DFT results

Compound & Space group & Theory & Result \\
\hline
HfZnAl & P$\bar{6}$m2 & r²SCAN & principal EFG component V$_{zz}$ at the Hf site -29.8 ×10²¹ V/m²; electric field gradient asymmetry η at the hafnium nucleus 0.00; Hf quadrupolar coupling magnitude 2427 MHz; position of the highest-frequency peak in the hafnium NQR spectrum 520 MHz; principal EFG component V$_{zz}$ at the Zn site 3.26 ×10²¹ V/m²; electric field gradient asymmetry η at the zinc nucleus 0.00 \\
La2Ag2O2TeSe & P4mm & r²SCAN & principal EFG component V$_{zz}$ at the Te site 20.6 ×10²¹ V/m²; electric field gradient asymmetry η at the tellurium nucleus 0.00; principal EFG component V$_{zz}$ at the Se site 6.80 ×10²¹ V/m²; electric field gradient asymmetry η at the selenium nucleus 0.00 \\
Ra$_3$VO$_5$ & I4/mcm & r2SCAN+U & principal EFG component V$_{zz}$ at the V site 6.79 ×10²¹ V/m²; electric field gradient asymmetry η at the vanadium nucleus 0.00; V quadrupolar coupling magnitude 8.54 MHz; position of the highest-frequency peak in the vanadium NQR spectrum 1.83 MHz \\
C$_{15}$H$_{11}$Cl$_2$NOS & P$\bar{1}$ & r2SCAN+rVV10 & principal EFG component V$_{zz}$ at the O site -14.6 ×10²¹ V/m²; electric field gradient asymmetry η at the oxygen nucleus 0.18; O quadrupolar coupling magnitude 9.05 MHz; position of the highest-frequency peak in the oxygen NQR spectrum 2.70 MHz; principal EFG component V$_{zz}$ at the N site -8.64 ×10²¹ V/m²; electric field gradient asymmetry η at the nitrogen nucleus 0.14 \\
LaScPd & P4/nmm & r²SCAN & principal EFG component V$_{zz}$ at the La site 3.12 ×10²¹ V/m²; electric field gradient asymmetry η at the lanthanum nucleus 0.00; La quadrupolar coupling magnitude 15.5 MHz; position of the highest-frequency peak in the lanthanum NQR spectrum 3.33 MHz; principal EFG component V$_{zz}$ at the Sc site 2.04 ×10²¹ V/m²; electric field gradient asymmetry η at the scandium nucleus 0.00 \\
Nb$_2$VW$_3$Mo$_6$ & Immm & r²SCAN & principal EFG component V$_{zz}$ at the Nb site 1.64 ×10²¹ V/m²; electric field gradient asymmetry η at the niobium nucleus 0.49; Nb quadrupolar coupling magnitude 12.7 MHz; position of the highest-frequency peak in the niobium NQR spectrum 2.08 MHz; principal EFG component V$_{zz}$ at the V site 1.15 ×10²¹ V/m²; electric field gradient asymmetry η at the vanadium nucleus 0.16 \\
Y$_4$GaC$_2$Bi & P$\bar{6}$m2 & r²SCAN & principal EFG component V$_{zz}$ at the Bi site -90.0 ×10²¹ V/m²; electric field gradient asymmetry η at the bismuth nucleus 0.00; Bi quadrupolar coupling magnitude 918 MHz; position of the highest-frequency peak in the bismuth NQR spectrum 153 MHz \\
RbThTe2Cl & P21/m & r2SCAN+rVV10 & principal EFG component V$_{zz}$ at the Rb site -1.34 ×10²¹ V/m²; electric field gradient asymmetry η at the rubidium nucleus 0.83; Rb quadrupolar coupling magnitude 4.34 MHz; position of the highest-frequency peak in the rubidium NQR spectrum 2.41 MHz; principal EFG component V$_{zz}$ at the Th site -8.43 ×10²¹ V/m²; electric field gradient asymmetry η at the thorium nucleus 0.97 \\
LaRu$_2$In$_2$B & P4/mmm & r²SCAN & principal EFG component V$_{zz}$ at the La site -9.82 ×10²¹ V/m²; electric field gradient asymmetry η at the lanthanum nucleus 0.00; La quadrupolar coupling magnitude 48.9 MHz; position of the highest-frequency peak in the lanthanum NQR spectrum 10.5 MHz; principal EFG component V$_{zz}$ at the Ru site -6.74 ×10²¹ V/m²; electric field gradient asymmetry η at the ruthenium nucleus 0.38 \\
Ca$_4$PtBiO & I4mm & r2SCAN+rVV10 & principal EFG component V$_{zz}$ at the Bi site 4.87 ×10²¹ V/m²; electric field gradient asymmetry η at the bismuth nucleus 0.00; Bi quadrupolar coupling magnitude 49.7 MHz; position of the highest-frequency peak in the bismuth NQR spectrum 8.29 MHz; principal EFG component V$_{zz}$ at the O site 1.93 ×10²¹ V/m²; electric field gradient asymmetry η at the oxygen nucleus 0.00 \\
CuSc6Se3S2 & C2/m & r²SCAN & principal EFG component V$_{zz}$ at the Cu site 0.53 ×10²¹ V/m²; electric field gradient asymmetry η at the copper nucleus 0.97; Cu quadrupolar coupling magnitude 2.80 MHz; position of the highest-frequency peak in the copper NQR spectrum 1.61 MHz; principal EFG component V$_{zz}$ at the S site -0.17 ×10²¹ V/m²; electric field gradient asymmetry η at the sulfur nucleus 0.83 \\
CrMn$_6$Ge$_6$ & P6/mmm & r²SCAN & principal EFG component V$_{zz}$ at the Cr site -1.20 ×10²¹ V/m²; electric field gradient asymmetry η at the chromium nucleus 0.00; Cr quadrupolar coupling magnitude 4.35 MHz; position of the highest-frequency peak in the chromium NQR spectrum 2.18 MHz; principal EFG component V$_{zz}$ at the Mn site -5.93 ×10²¹ V/m²; electric field gradient asymmetry η at the manganese nucleus 0.35 \\
C$_{18}$H$_8$N$_4$O$_2$ & C2/m & r2SCAN+rVV10 & principal EFG component V$_{zz}$ at the O site -17.8 ×10²¹ V/m²; electric field gradient asymmetry η at the oxygen nucleus 0.19; O quadrupolar coupling magnitude 11.0 MHz; position of the highest-frequency peak in the oxygen NQR spectrum 3.29 MHz; principal EFG component V$_{zz}$ at the N site -10.4 ×10²¹ V/m²; electric field gradient asymmetry η at the nitrogen nucleus 0.47 \\
ytterbium(II) fluoride & P4$_2$/mnm & r²SCAN & principal EFG component V$_{zz}$ at the F site -2.04 ×10²¹ V/m²; electric field gradient asymmetry η at the fluorine nucleus 0.02 \\
C$_{10}$H$_{40}$Mn$_2$N$_{10}$S$_6$Sn$_2$ & P$\bar{1}$ & r2SCAN+rVV10 & principal EFG component V$_{zz}$ at the Mn site 1.46 ×10²¹ V/m²; electric field gradient asymmetry η at the manganese nucleus 0.96; Mn quadrupolar coupling magnitude 11.7 MHz; position of the highest-frequency peak in the manganese NQR spectrum 3.11 MHz; principal EFG component V$_{zz}$ at the Sn site 12.1 ×10²¹ V/m²; electric field gradient asymmetry η at the tin nucleus 0.79 \\
MgNi$_6$Al$_5$ & Immm & r²SCAN & principal EFG component V$_{zz}$ at the Mg site -0.07 ×10²¹ V/m²; electric field gradient asymmetry η at the magnesium nucleus 0.67; Mg quadrupolar coupling magnitude 0.344 MHz; position of the highest-frequency peak in the magnesium NQR spectrum 0.096 MHz \\
Ca$_3$RhC$_4$ & C2/m & r²SCAN & principal EFG component V$_{zz}$ at the Rh site -23.3 ×10²¹ V/m²; electric field gradient asymmetry η at the rhodium nucleus 0.23 \\
3R-tantalum carbosulfide & - & r2SCAN+rVV10 & principal EFG component V$_{zz}$ at the Ta site -8.01 ×10²¹ V/m²; electric field gradient asymmetry η at the tantalum nucleus 0.00; Ta quadrupolar coupling magnitude 614 MHz; position of the highest-frequency peak in the tantalum NQR spectrum 131 MHz; principal EFG component V$_{zz}$ at the C site 0.08 ×10²¹ V/m²; electric field gradient asymmetry η at the carbon nucleus 0.00 \\
Al$_2$SnS$_4$ & Cccm & r²SCAN & principal EFG component V$_{zz}$ at the Al site -1.31 ×10²¹ V/m²; electric field gradient asymmetry η at the aluminum nucleus 0.34; Al quadrupolar coupling magnitude 4.63 MHz; position of the highest-frequency peak in the aluminum NQR spectrum 1.36 MHz; principal EFG component V$_{zz}$ at the Sn site 3.11 ×10²¹ V/m²; electric field gradient asymmetry η at the tin nucleus 0.75 \\
Rb$_2$LiMnCl$_5$ & Cmc2$_1$ & r2SCAN+U+rVV10 & principal EFG component V$_{zz}$ at the Li site 0.101 ×10²¹ V/m²; electric field gradient asymmetry η at the lithium nucleus 0.88; Li quadrupolar coupling magnitude 0.098 MHz; position of the highest-frequency peak in the lithium NQR spectrum 0.055 MHz; principal EFG component V$_{zz}$ at the Mn site -1.86 ×10²¹ V/m²; electric field gradient asymmetry η at the manganese nucleus 0.62 \\
BaAuGe & P$\bar{6}$m2 & r²SCAN & principal EFG component V$_{zz}$ at the Ba site -8.86 ×10²¹ V/m²; electric field gradient asymmetry η at the barium nucleus 0.00; Ba quadrupolar coupling magnitude 50.6 MHz; position of the highest-frequency peak in the barium NQR spectrum 25.3 MHz; principal EFG component V$_{zz}$ at the Ge site -6.66 ×10²¹ V/m²; electric field gradient asymmetry η at the germanium nucleus 0.00 \\
Sr$_2$CaAu & Cmcm & r²SCAN & principal EFG component V$_{zz}$ at the Sr site 1.63 ×10²¹ V/m²; electric field gradient asymmetry η at the strontium nucleus 0.44; Sr quadrupolar coupling magnitude 12.0 MHz; position of the highest-frequency peak in the strontium NQR spectrum 1.97 MHz; principal EFG component V$_{zz}$ at the Ca site 1.97 ×10²¹ V/m²; electric field gradient asymmetry η at the calcium nucleus 0.44 \\
V5Ru6In & Immm & r²SCAN & principal EFG component V$_{zz}$ at the In site -2.21 ×10²¹ V/m²; electric field gradient asymmetry η at the indium nucleus 0.44; In quadrupolar coupling magnitude 41.3 MHz; position of the highest-frequency peak in the indium NQR spectrum 6.78 MHz \\
RbPuSnSe$_3$ & P2$_1$/m & r2SCAN+rVV10 & principal EFG component V$_{zz}$ at the Rb site -3.47 ×10²¹ V/m²; electric field gradient asymmetry η at the rubidium nucleus 0.27; Rb quadrupolar coupling magnitude 11.2 MHz; position of the highest-frequency peak in the rubidium NQR spectrum 5.66 MHz; principal EFG component V$_{zz}$ at the Sn site -11.4 ×10²¹ V/m²; electric field gradient asymmetry η at the tin nucleus 0.15 \\
anti-post-perovskite V$_3$PN & - & r²SCAN & principal EFG component V$_{zz}$ at the P site -1.15 ×10²¹ V/m²; electric field gradient asymmetry η at the phosphorus nucleus 0.71; principal EFG component V$_{zz}$ at the N site -1.68 ×10²¹ V/m²; electric field gradient asymmetry η at the nitrogen nucleus 0.39; N quadrupolar coupling magnitude 0.829 MHz; position of the highest-frequency peak in the nitrogen NQR spectrum 0.703 MHz \\
Y$_3$IrPd$_2$Al$_3$ & P$\bar{6}$2m & r²SCAN & principal EFG component V$_{zz}$ at the Al site -2.13 ×10²¹ V/m²; electric field gradient asymmetry η at the aluminum nucleus 0.95; Al quadrupolar coupling magnitude 7.55 MHz; position of the highest-frequency peak in the aluminum NQR spectrum 2.02 MHz \\
Ca$_2$IrGa$_{12}$ & P4/mmm & r²SCAN & principal EFG component V$_{zz}$ at the Ca site 1.22 ×10²¹ V/m²; electric field gradient asymmetry η at the calcium nucleus 0.00; Ca quadrupolar coupling magnitude 1.21 MHz; position of the highest-frequency peak in the calcium NQR spectrum 0.258 MHz \\
NaGd(SO$_4$)$_2$·H$_2$O & P3$_2$21 & r²SCAN & principal EFG component V$_{zz}$ at the Na site -0.95 ×10²¹ V/m²; electric field gradient asymmetry η at the sodium nucleus 0.58; Na quadrupolar coupling magnitude 2.39 MHz; position of the highest-frequency peak in the sodium NQR spectrum 1.26 MHz; principal EFG component V$_{zz}$ at the Gd site 5.20 ×10²¹ V/m²; electric field gradient asymmetry η at the gadolinium nucleus 0.77 \\
CaY$_2$Au$_4$Zn & R$\bar{3}$m & r²SCAN & principal EFG component V$_{zz}$ at the Zn site -0.70 ×10²¹ V/m²; electric field gradient asymmetry η at the zinc nucleus 0.00; Zn quadrupolar coupling magnitude 2.06 MHz; position of the highest-frequency peak in the zinc NQR spectrum 0.617 MHz \\
L-antimony(III) oxyfluoride & - & r2SCAN+rVV10 & principal EFG component V$_{zz}$ at the Sb site -38.1 ×10²¹ V/m²; electric field gradient asymmetry η at the antimony nucleus 0.16; Sb quadrupolar coupling magnitude 501 MHz; position of the highest-frequency peak in the antimony NQR spectrum 149 MHz; principal EFG component V$_{zz}$ at the O site -7.14 ×10²¹ V/m²; electric field gradient asymmetry η at the oxygen nucleus 0.32 \\
Sr$_2$CuFeO$_3$S & P4/nmm & r²SCAN & principal EFG component V$_{zz}$ at the S site 1.34 ×10²¹ V/m²; electric field gradient asymmetry η at the sulfur nucleus 0.00; S quadrupolar coupling magnitude 2.25 MHz; position of the highest-frequency peak in the sulfur NQR spectrum 1.12 MHz \\
Ca3Bi2O & Cmcm & r2SCAN+rVV10 & principal EFG component V$_{zz}$ at the O site 1.04 ×10²¹ V/m²; electric field gradient asymmetry η at the oxygen nucleus 0.96; O quadrupolar coupling magnitude 0.642 MHz; position of the highest-frequency peak in the oxygen NQR spectrum 0.171 MHz \\